Relaxed structures from a DFT study of InAlP2 (P-4m2) with C on 6.25% of the Al sites (6.8×10²⁰ cm⁻³); ordered alloy, periodic array of neutral dopants, at the undoped r2SCAN lattice

They can include metastable forms, forms that only their symmetry keeps from distorting, and reference structures, such as a clean host or a free molecule. Many lattices were held, and may come from another functional.

A doped cell (15 Al, 1 C, 16 In and 32 P atoms, net moment 0.8 μB), relaxed in r2SCAN on the undoped crystal's lattice:
64
Lattice="0 0 -11.3876 8.0328 8.0328 5.6938 8.0328 -8.0328 -5.6938" pbc="T T T"
P 8.324 -6.025 -15.334
Al 6.119 -6.025 -14.221
P 10.041 -4.307 -13.135
P 6.016 -4 -12.957
In 8.076 -7.979 -11.471
In 8.076 -4.07 -11.471
In 0.054 0.043 -11.304
In 3.963 0.043 -11.304
P 8.057 -2.052 -9.883
P 12.025 -2.052 -9.883
P 8.035 -6.025 -9.846
P 4.032 -2.017 -9.818
P 7.983 2.008 -9.829
P 12.099 2.008 -9.829
P 3.726 2.008 -9.64
Al 10.041 -2.023 -8.555
Al 2.008 -1.913 -8.555
Al 10.041 2.008 -8.554
Al 6.039 -6.025 -8.527
Al 6.062 -2.046 -8.541
C 2.008 2.008 -8.541
Al 5.93 2.008 -8.527
P 2.008 0.291 -7.441
P 6.034 -0.016 -7.264
P 10.041 -0.005 -7.258
P 14.048 -0.016 -7.264
P 6.034 4.032 -7.264
P 10.041 4.021 -7.258
P 6.069 -4.04 -7.198
P 10.041 -4.019 -7.235
In 3.973 0.054 -5.777
In 3.973 3.963 -5.777
In 4.018 -4.015 -5.694
In 8.035 0.003 -5.694
In 12.047 0.003 -5.694
In 8.035 4.014 -5.694
In 12.047 4.014 -5.694
In 8.086 -4.06 -5.61
In 11.996 -4.06 -5.61
P 3.992 -1.964 -4.189
P 4.014 2.008 -4.152
P 8.017 -1.999 -4.124
P 12.065 -1.999 -4.124
P 8.028 2.008 -4.129
P 12.054 2.008 -4.129
P 8.017 6.016 -4.124
Al 10.041 -2.103 -2.861
Al 2.008 -1.994 -2.861
Al 5.987 -1.971 -2.847
Al 2.008 2.008 -2.847
Al 6.01 2.008 -2.833
Al 10.041 2.008 -2.834
Al 5.987 5.987 -2.847
P 10.041 -0.049 -1.559
P 10.041 4.066 -1.559
P 2.008 0.003 -1.541
P 5.98 0.024 -1.505
P 14.102 0.024 -1.505
P 5.98 3.992 -1.505
In 8.032 -0.001 0
In 12.05 -0.001 0
In 8.032 4.018 0
P 8.057 6.069 1.505
Al 6.062 6.062 2.847

A doped cell (15 Al, 1 C, 16 In and 32 P atoms, net moment 1 μB), relaxed in r2SCAN on the undoped crystal's lattice:
64
Lattice="0 0 -11.3876 8.0328 8.0328 5.6938 8.0328 -8.0328 -5.6938" pbc="T T T"
P 8.029 -6.024 -15.46
P 10.192 -4.381 -13.072
P 6.024 -4.035 -12.973
In 8.094 -7.903 -11.497
In 8.091 -4.134 -11.499
In 4.032 -4.013 -11.404
In 8.036 -0.018 -11.385
In 3.922 0.055 -11.287
P 8.086 -2.086 -9.913
P 11.973 2.012 -9.869
P 8.037 -6.017 -9.815
P 4.048 -2.005 -9.84
P 12.052 -2.017 -9.837
P 8.001 2.014 -9.849
P 3.877 2.012 -9.527
Al 14.028 2.009 -8.65
Al 6.077 -2.028 -8.572
Al 2.041 -1.862 -8.591
Al 10.046 -2.036 -8.536
Al 6.058 2.011 -8.46
Al 10.003 2.013 -8.542
C 2.604 2.013 -8.177
P 2.16 0.375 -7.38
P 6.001 -4.009 -7.267
P 10.046 -0.007 -7.252
P 14.059 0.024 -7.276
P 10.044 4.034 -7.252
P 9.997 -4.026 -7.202
P 6.095 -0.031 -7.23
P 6.093 4.054 -7.232
In 4.071 0.025 -5.688
In 12.066 0.005 -5.709
In 4.072 3.997 -5.686
In 7.953 -7.945 -5.648
In 7.955 -4.102 -5.646
In 11.958 -4.064 -5.593
In 8.082 -0.024 -5.641
In 8.079 4.046 -5.643
P 12.033 2.013 -4.151
P 4.017 -1.992 -4.143
P 8.024 -2.048 -4.11
P 12.08 -2.003 -4.146
P 4.041 2.011 -4.107
P 8.027 2.013 -4.111
P 8.027 6.068 -4.111
Al 10.073 -2.15 -2.898
Al 14.036 2.013 -2.853
Al 2.011 -1.971 -2.843
Al 6.01 -1.984 -2.807
Al 2.015 2.012 -2.818
Al 6.024 2.011 -2.791
Al 10.039 2.01 -2.836
Al 6.013 6.006 -2.807
P 10.024 -0.088 -1.58
P 14.032 0.003 -1.574
P 10.026 4.109 -1.582
P 1.962 0.017 -1.509
P 5.964 0.027 -1.468
P 5.966 3.995 -1.468
In 12.024 -0.009 -0.016
In 8.038 4.045 0
In 12.026 4.033 -0.017
P 8.085 6.112 1.474
Al 6.076 6.053 2.816
